First-principles data

When a regular O atom (as a self-trapping site) near the interface of amorphous HfO2 on amorphous InGaZn4O7 (site in the amorphous HfO2 film, 3.6 Å off interface 2, CN = 3 (Hf)) is calculated with TASK (remark: one site in one model; shallow levels aren't counted), the lowest-formation-energy charge state with the Fermi level at the valence band edge of amorphous InGaZn4O7 is 1 e and the charge state of lowest formation energy at the conduction band minimum of amorphous InGaZn4O7 is 0.00 e.